Calculated properties

crystal  space group  system  method  remark  result
orthorhombic (Pca2_1) Hf$_{0.5}$Zr$_{0.5}$O$_{2}$(111) ferroelectric capacitor with Ru(0001) electrodes at zero bias  -  6 cation planes thick, ordered alloy, hcp Ru strained to fit the film, abrupt single-domain model, polarization counted from cubic fluorite, polarized from bottom to top, with one added O atom just under cation plane 6 from the bottom (by its place in the cubic fluorite), one per 45 Å², neutral cell, planes counted from the interface that the polarization points away from  r2SCAN+rVV10  not checked against measurements; the added atom left the layer that it was put in  density of states at the Fermi level in cation plane 1 0.081 per eV per cation; density of states at the Fermi level in cation plane 2 0.0047 per eV per cation; density of states at the Fermi level in cation plane 3 0.00021 per eV per cation; density of states at the Fermi level in cation plane 4 0.00024 per eV per cation; density of states at the Fermi level in cation plane 5 0.0034 per eV per cation; density of states at the Fermi level in cation plane 6 0.077 per eV per cation
amorphous-phase Ga$_{2}$O$_{3}$  -  O atom (bonded to 3 Ga; 3.21 Å from the defect) at an O vacancy with one H 3.0 Å away (charge -1; as H on metal; the missing O was bonded to 3 Ga; the metals nearest to the vacant site are Ga at 1.0 Å, Ga at 1.8 Å, Ga at 2.5 Å, Ga at 3.0 Å and Ga at 3.2 Å)  LAK on r2SCAN geometries  such values missed their lab check; a learned potential made the glass; metals trap two of the electrons; includes a lasting rearrangement of the glass  quadrupole coupling C_Q of ¹⁷O 6.54 MHz
amorphous 2:1:1 indium-gallium-zinc oxide  -  Zn atom (bonded to 4 O; 2.17 Å from the defect) at an O vacancy with one H 2.6 Å away (charge -1; as H on metal; the missing O was bonded to 1 In, 1 Ga and 2 Zn; the metals nearest to the vacant site are Ga at 1.6 Å, In at 1.7 Å, Zn at 2.2 Å, Zn at 2.3 Å and Zn at 3.6 Å)  r²SCAN  not checked against measurements; a learned potential made the glass; metals trap two of the electrons, and in HSE06 such forms are almost never as stable as charge +1; without the cell's charged background, about 0.2 eV higher per unit of positive charge; with the core hole its sign may differ  initial-state Zn 1s binding-energy shift (relative to its element's mean in the defect-free film) 0.47 eV; initial-state Zn 1s binding-energy shift (relative to the same atom without the defect) 0.41 eV
zinc-blende ZnS  F-43m  Ag on Zn's site, net spin 2 μB at charge +1 and 1 μB at charge 0  HSE  -  transition level above valence band (+1/0) 0.03 eV; transition level below conduction band (+1/0) 3.34 eV
α-cristobalite SiO2(101) with 4.9 single silanols per nm²  -  C atom (in C12H15HfS; bonded to H, 2 C and Hf; one of 8 alike) of the adsorbed product of the step O-Hf(MeCp)2(OMe)* + H2S → O-Hf(MeCp)2(SH)* + MeOH (earlier: Hf(MeCp)2Me(OMe) binds at O-H and loses Me as CH4), coverage 0.61 per nm²  r2SCAN ΔSCF on r2SCAN+rVV10 geometries  not checked against measurements; the product may have lower forms  core-level C 1s binding-energy shift (relative to C bonded to H, 2 C and Hf in gaseous Hf(MeCp)2Me(OMe), a mean over 4 such atoms) 0.43 eV; initial-state part of the C 1s shift (relative to C bonded to H, 2 C and Hf in gaseous Hf(MeCp)2Me(OMe), a mean over 4 such atoms) 1.00 eV; final-state (screening) part of the C 1s shift (relative to C bonded to H, 2 C and Hf in gaseous Hf(MeCp)2Me(OMe), a mean over 4 such atoms) -0.57 eV
third transition state in the aqueous cleavage of the Si-N bond of Si(NH2)2(OH)-N(SiH3)2 (a cluster model of silicon nitride) by F⁻ with NH4⁺  -  3 further explicit waters, etchant at 1 mol/L, its parts already together, associative path; at this point: Si-O forms and H transfer  ωB97M-V/SMD//B3LYP-D4  -  Si-N Wiberg bond order (bond to the leaving group) 0.68; intrinsic atomic orbital charge on the central Si 1.81 e; intrinsic atomic orbital charge on the leaving N -1.34 e; Si-O Wiberg bond order (forming bond) 0.12
vitreous TiSi$_{2}$O$_{6}$  -  one H2O molecule  PBE0-D3(BJ) on r2SCAN+rVV10 geometries  not checked against measurements; a learned potential made the glass  solution energy at the lowest site (from the free gas, negative if bound, median over 5 cells) -1.03 eV
an extra Co atom in amorphous Zn2SiO4  -  charge +3, Fermi level at mid-gap, mean over cells' lowest sites  DD-PBE0 on r2SCAN geometries  not checked against measurements; a learned potential made the glass  solution energy (against a free Co atom) -3.93 eV
otherwise pristine GaP(110) surface  -  reaction C2H5* + H* → C2H6(g) (recombinative desorption) at two top atoms that face each other across a trough (Ga-C2H5 and P-H), in-plane supercell area of 1.25 nm²  r2SCAN+rVV10  -  C-H distance at the transition state (a bond that the reaction forms) 1.49 Å; Ga-C distance at the transition state (a bond that the reaction breaks) 2.19 Å; P-H distance at the transition state (a bond that the reaction breaks) 1.72 Å; lower bound on the transition state's imaginary frequency 1256 cm-1
clean silver (111) surface  -  ordered monolayer of the thiol C11H25NS (R-SH → RS* + ½ H2, R = 11-aminoundecyl), grafting density 4.63 molecules/nm², 1 per simulation cell  BEEF-vdW on rev-vdW-DF2 geometries  not checked against measurements  work function of the uncoated surface 4.65 eV
amorphous In-Ga oxide (In:Ga = 2:1)  -  O atom (bonded to 3 In; 2.44 Å from the defect) at interstitial H (charge -1; as a hydroxyl; nearest metals In at 2.6 Å, In at 2.6 Å, In at 2.8 Å, In at 2.9 Å and In at 3.3 Å)  r²SCAN  such values missed their lab check; a learned potential made the glass; metals trap two of the electrons, and in HSE06 such forms are almost never as stable as charge +1  quadrupole coupling C_Q of ¹⁷O 4.06 MHz; field-gradient asymmetry η 0.55
the reaction SiCl2CH3* → CH3* + SiCl2* on Ni/Si-terminated NiSi(010) (axes b < a < c)  -  -  harmonic transition-state theory on rev-vdW-DF2  this method missed its lab check on barriers  log10 of the forward rate constant in s⁻¹ (200 °C) 2.0; log10 of the forward rate constant in s⁻¹ (300 °C) 3.9; log10 of the forward rate constant in s⁻¹ (400 °C) 5.2; log10 of the backward rate constant in s⁻¹ (300 °C, per site at unit coverages) -0.4
intermetallic Al$_{3}$Zr  I4/mmm  free-standing 0.71 nm thick (110) film, D0_23, 5-layer slab, both surfaces Al-terminated, T = 300 K, transport along [1$\bar{1}$$\bar{1}$]  r²SCAN  not checked against measurements  ballistic conductance per width (Fermi level shifted by -0.2 eV) 4.85 G₀/nm; ballistic conductance per width (Fermi level shifted by -0.1 eV) 4.75 G₀/nm; ballistic conductance per width (Fermi level shifted by +0.1 eV) 3.93 G₀/nm; ballistic conductance per width (Fermi level shifted by +0.2 eV) 3.26 G₀/nm
oxygen vacancy close to the interface between amorphous SiO$_{2}$ and ($\bar{2}$01) β-Ga$_{2}$O$_{3}$  -  3.1 Å deep in the a-SiO$_{2}$ layer measured from interface 2, bonded to 2 Si  HISS  one site in one model; includes a wider rearrangement of the stack; its rebonding leaves an atom further out short of a bond; not converged with the cell's size; the same calculation in HSE06 missed its lab check  effective correlation energy U (charge +1) -2.90 eV
fluorinated bixbyite-phase Y$_{2}$O$_{3}$(111), surface F density 9.3 nm⁻²  -  etch step *YF2 + *O + HF(g) + H2O(g) → *YF2-F + *O-H + H2O(g) (HF splitting its H-F bond over YF2 and O, with H2O as the proton's relay), initial Y coordination: O at 2.20, O at 2.22, O at 2.28, O at 2.33, F at 2.29, F at 2.38 Å, lateral cell area 1.94 nm²  RPBE//r2SCAN+rVV10  not checked against measurements; no saddle was found; the barrier from the intact adsorbed state is unknown; the surface has many forms, and lower ones may exist  overall barrier (largest rise from any state to a later one, desorption included) 0.36 eV
reaction Sc(acac)3* → Sc(CH3C(O)CHC(CH2)O)(acac)2* + H* on Sc/Si-terminated ScSi(010) (axes c < a < b)  -  acac: acetylacetonate  rev-vdW-DF2  this method missed its lab check  activation barrier from the adsorbed reactant 0.74 eV; energy of the transition state relative to the gas-phase reactant -4.68 eV
diamond cubic Si  -  Ni–N defect pair (Ni$_\text{i}$–N$_\text{Si}$), N↑ − N↓ equivalent to 1 μB at q = 0 and 0 μB at q = -1  HISS  such values missed their lab check  relaxation energy (charge 0, from the geometry of charge -1) 0.15 eV; Huang Rhys factor (charge 0, from the geometry of charge -1) 6.9; effective phonon energy (charge 0, along the 0/-1 configuration coordinate) 22 meV; relaxation energy (charge -1, from the geometry of charge 0) 0.16 eV; Huang Rhys factor (charge -1, from the geometry of charge 0) 7.2; effective phonon energy (charge -1, along the 0/-1 configuration coordinate) 22 meV
Ti on Si's site with added H near the interface of HfO2/SiO2 on Si0.75Ge0.25(001) strained to Si  -  3.2 Å into the Si0.75Ge0.25 from interface 1, the upper (001) face of Si0.75Ge0.25 against SiO2  HISS  one site in one model; not checked against measurements  passivation reaction energy (negative if exothermic) exchanging atoms with H2 molecules (Fermi level at mid-gap of Si0.75Ge0.25) 0.23 eV
amorphous indium zinc oxide with an atomic In:Zn ratio of 2:1  -  O atom (bonded to 3 In and 1 Zn; 3.61 Å from the defect) at interstitial H (charge -1; as H on metal; nearest metals In at 1.9 Å, In at 1.9 Å, In at 2.5 Å, In at 3.1 Å and In at 3.4 Å)  HSE06 on r2SCAN geometries  such values missed their lab check; a learned potential made the glass; the structure isn't a minimum in HSE06; usually not the lowest form at this charge; includes a lasting rearrangement of the glass  quadrupole coupling C_Q of ¹⁷O -2.91 MHz
near-interface V_Ga, fully strained (pseudomorphic) Al$_{0.5}$Ga$_{0.5}$N on GaN(0001)  -  GaN side of interface 1, the Ga-face (0001) of GaN facing Al$_{0.5}$Ga$_{0.5}$N, 1.0 Å in, 4 N neighbours  HSE  one site in one model; a metastable level; the defect moves or rebonds away from this site; includes a wider rearrangement of the stack; this method missed its lab check; includes rebonding  vertical level above valence band of GaN (charge +3 to +2) 2.13 eV; relaxation energy after the vertical transition (charge +3 to +2) 1.19 eV; vertical level above valence band of GaN (charge +2 to +3) -0.24 eV; relaxation energy after the vertical transition (charge +2 to +3) 1.18 eV; mass-weighted displacement ΔQ between the charge states (+3/+2) 13.4 amu^½ Å
gaseous Mg(NEtMe)(OH)  -  name: (ethylmethylamido)(hydroxo)magnesium  binary-encounter-Bethe (BEB) theory on G0W0 levels//ωB97X-D3(BJ)  not checked against measurements  total electron-impact ionization cross section at 50 eV 15.8 Å²; total electron-impact ionization cross section at 70 eV 16.6 Å²; total electron-impact ionization cross section at 100 eV 16.1 Å²; total electron-impact ionization cross section at 200 eV 12.7 Å²; total electron-impact ionization cross section at 500 eV 7.44 Å²; total electron-impact ionization cross section at 1000 eV 4.50 Å²
an O vacancy in amorphous In-Sc oxide (In:Sc = 5:1)  -  -  DD-PBE0  a learned potential made the glass; leaves out levels buried in the valence band  standard deviation over sites of the filled Kohn-Sham defect level (charge 0) 0.23 eV
C  Fd-3m  Ir on C's site, charge -1, no free-carrier scattering, 1e20 defects/cm³  HSE06 (partly with r2SCAN force constants) + T-matrix and Boltzmann transport  the same calculation in r2SCAN missed its lab check on dopants that give free carriers; from a small supercell, whose images affect the defect strongly; the force constants are rough  lattice thermal conductivity at 300 K (free paths limited by boundaries to 20 nm) 61.2 W/(m K); lattice thermal conductivity at 300 K (free paths limited by boundaries to 100 nm) 154 W/(m K); lattice thermal conductivity at 300 K (free paths limited by boundaries to 1000 nm) 258 W/(m K)
the gas-phase ligand exchange GaH(C2H5)2 + SiH4 → GaH2(C2H5) + SiH3CH2CH3  -  -  transition-state theory with Eckart tunneling on PBE0-D3(BJ)//ωB97X-D3(BJ)  not checked against measurements  log10 of the rate constant in cm³ molecule⁻¹ s⁻¹ (100 °C, high-pressure limit) -28.4; log10 of the rate constant in cm³ molecule⁻¹ s⁻¹ (200 °C, high-pressure limit) -25.3; log10 of the rate constant in cm³ molecule⁻¹ s⁻¹ (300 °C, high-pressure limit) -23.3; log10 of the rate constant in cm³ molecule⁻¹ s⁻¹ (400 °C, high-pressure limit) -21.9